Computed values

| formula | method | remark | log10 of the high-pressure rate constant in s⁻¹ (200 °C) | log10 of the high-pressure rate constant in s⁻¹ (300 °C) | log10 of the high-pressure rate constant in s⁻¹ (400 °C) |
|---|---|---|---|---|---|
| the gas-phase reaction SeEt2 → SeHEt + C2H4 | transition-state theory on ωB97M-V//PBE0-D3(BJ) | not checked against measurements | -15.7 | -10.5 | -6.9 |
| gas-phase reaction Mo(OiPr)6 → Mo(OH)(OiPr)5 + propene | transition-state theory on PBE0-D3(BJ) | not checked against measurements | -11.7 | -7.3 | -4.1 |
| the gas-phase reaction InH2(OiPr) → InH2(OH) + propene | transition-state theory on ωB97M(2)//PBE0-D3(BJ) | not checked against measurements | -14.6 | -9.7 | -6.2 |
| the gas-phase reaction TeH(OEt) → Te + EtOH | transition-state theory on ωB97M-V//PBE0-D3(BJ) | not checked against measurements; the products need a change of spin | -5.2 | -2.0 | 0.3 |
| gas-phase reaction Pb(NEt2)4 → Pb(NHEt)(NEt2)3 + C2H4 | transition-state theory on ωB97M-V//PBE0-D3(BJ) | not checked against measurements | -14.1 | -9.3 | -5.9 |
| gas-phase reaction Zr(NMe2)3(OiPr) → Zr(NMe2)3(OH) + propene | transition-state theory on CCSD(T)//PBE0-D3(BJ) | not checked against measurements | -17.3 | -11.9 | -8.1 |
| the gas-phase reaction Al(NMe2)3 → AlH(NMe2)2 + MeN=CH2 | transition-state theory on ωB97M(2)//PBE0-D3(BJ) | not checked against measurements | -6.8 | -3.2 | -0.7 |
| gas-phase reaction InH2(iBu) → InH3 + Me2C=CH2 | transition-state theory on ωB97M(2)//PBE0-D3(BJ) | not checked against measurements | -1.6 | 1.0 | 2.8 |
| gas-phase reaction InH2(NEtMe) → InH + HNEtMe | transition-state theory on CCSD(T)//PBE0-D3(BJ) | not checked against measurements | -7.3 | -3.7 | -1.1 |
| gas-phase reaction AlMe2(vinyl) → AlHMe2 + C2H2 | transition-state theory on PBE0-D3(BJ) | not checked against measurements; the saddle lies below the separated products | -8.8 | -4.9 | -2.2 |
| gas-phase reaction Pb(OiPr)2 → Pb(OH)(OiPr) + propene | transition-state theory on r2SCAN-D4//PBE0-D3(BJ) | not checked against measurements | -12.9 | -8.3 | -5.0 |
| gas-phase reaction HfCl3(NEt2) → HfCl3(NHEt) + C2H4 | transition-state theory on r2SCAN-D4//PBE0-D3(BJ) | not checked against measurements | -20.8 | -14.9 | -10.6 |
| gas-phase reaction Y(OtBu)3 → Y(OH)(OtBu)2 + Me2C=CH2 | transition-state theory on CCSD(T)//PBE0-D3(BJ) | not checked against measurements | -18.2 | -12.7 | -8.9 |
| gas-phase reaction SeH(NMe2) → Se + HNMe2 | transition-state theory on PBE0-D3(BJ) | not checked against measurements; the products need a change of spin | -1.9 | 0.7 | 2.6 |
| gas-phase reaction In(tBu)Cl2 → InHCl2 + Me2C=CH2 | transition-state theory on PBE0-D3(BJ) | not checked against measurements | -10.6 | -6.5 | -3.6 |
| gas-phase reaction ZnMeEt → ZnHMe + C2H4 | transition-state theory on PBE0-D3(BJ) | not checked against measurements | -8.2 | -4.5 | -1.8 |
| gas-phase reaction InH2(NHMe) → InH + MeNH2 | transition-state theory on r2SCAN-D4//PBE0-D3(BJ) | not checked against measurements | -6.5 | -3.0 | -0.5 |
| gas-phase reaction CoHI → Co + HI | transition-state theory on ωB97M-V | not checked against measurements; spin-orbit coupling is treated only roughly | -10.5 | -6.3 | -3.3 |
| gas-phase reaction Hf(nPr)4 → HfH(nPr)3 + propene | transition-state theory on ωB97M-V//PBE0-D3(BJ) | not checked against measurements; the saddle lies below the separated products | 0.0 | 2.3 | 3.9 |
| the gas-phase reaction GeMe3(O2CH) → GeHMe3 + CO2 | transition-state theory on ωB97M-V//PBE0-D3(BJ) | not checked against measurements | -9.5 | -5.5 | -2.7 |
| gas-phase reaction GeMe3(StBu) → GeMe3(SH) + Me2C=CH2 | transition-state theory on ωB97M-V//PBE0-D3(BJ) | not checked against measurements | -12.7 | -8.0 | -4.7 |
| gas-phase reaction TiHBr3 → TiBr2 + HBr | transition-state theory on PBE0-D3(BJ) | not checked against measurements; the saddle lies below the separated products; the functionals disagree widely; the products need a change of spin | -7.7 | -3.8 | -1.1 |
| gas-phase reaction Cd(NEt2)2 → CdH(NEt2) + EtN=CHMe | transition-state theory on ωB97M-V//PBE0-D3(BJ) | not checked against measurements | -6.4 | -2.9 | -0.5 |
| gas-phase reaction AsH2(NEt2) → AsH + HNEt2 | transition-state theory on PBE0-D3(BJ) | not checked against measurements; the products need a change of spin | -5.1 | -1.9 | 0.4 |
| the gas-phase reaction InMe2(NHtBu) → InMe2(NH2) + Me2C=CH2 | transition-state theory on CCSD(T)//PBE0-D3(BJ) | not checked against measurements | -16.9 | -11.6 | -7.8 |
| gas-phase reaction Zr(NHEt)(NMe2)3 → Zr(NH2)(NMe2)3 + C2H4 | transition-state theory on ωB97M(2)//PBE0-D3(BJ) | not checked against measurements | -17.2 | -11.8 | -8.1 |
| gas-phase reaction SiCl3(StBu) → SiCl3(SH) + Me2C=CH2 | transition-state theory on ωB97M(2)//PBE0-D3(BJ) | not checked against measurements | -6.9 | -3.2 | -0.6 |
| gas-phase reaction BiH2(vinyl) → BiH + C2H4 | transition-state theory on CCSD(T)//PBE0-D3(BJ) | not checked against measurements; the products need a change of spin | 0.1 | 2.4 | 4.0 |
| gas-phase reaction SbH2(NiPr2) → SbH + HNiPr2 | transition-state theory on PBE0-D3(BJ) | not checked against measurements; the products need a change of spin | -4.1 | -1.1 | 1.0 |
| gas-phase reaction InMe2(StBu) → InMe2(SH) + Me2C=CH2 | transition-state theory on ωB97M-V//PBE0-D3(BJ) | not checked against measurements | -12.8 | -7.9 | -4.5 |
| gas-phase reaction AlCl2(OiPr) → AlHCl2 + Me2CO | transition-state theory on PBE0-D3(BJ) | not checked against measurements; the saddle lies below the separated products | -0.4 | 2.7 | 4.4 |
| gas-phase reaction InMe2(NEtMe) → InHMe2 + MeN=CHMe | transition-state theory on ωB97M-V//PBE0-D3(BJ) | not checked against measurements | -2.0 | 0.6 | 2.5 |